Q: What does r2SCAN+SOC give for Zr substituting for Cr in AlB2-type CrB2 (P6/mmm) (1 in 8)?
A: The D(E) averaged from about 0.4 eV below to about 0.4 eV above E_F is 0.331 states/eV per atom, the total spin magnetic moment of the cell is 14.27 μ_B, the max. atomic spin moment m_s is 2.251 μ_B and the magnitude of the largest atomic orbital magnetic moment is 0.012 μ_B.